K2AgF4 (Cmce)
functional: GGA-PBE
magnetic moment: 0.11 μB/atom

UMn2B2 (No. 139)
functional: r²SCAN
density: 10.00 g/cm³
energy above competing phases: 151 meV/atom
cohesive energy: 5.11 eV/atom
states at Fermi level: 0.87 per eV per atom

SiO2 (I4/m)
functional: r²SCAN
density: 1.71 g/cm³
energy above competing phases: 21 meV/atom
cohesive energy: 6.45 eV/atom
measured: SiO2 (hexagonal): density 2650 kg/m³ (298 K); SiO2 (phase not stated): cohesive energy 433 kcal/mol

TiO2 (P6222)
functional: HSE06
computed band gap: 5.12 eV
measured: TiO2 (anatase, I41/amd): band gap 3.2 eV (bulk)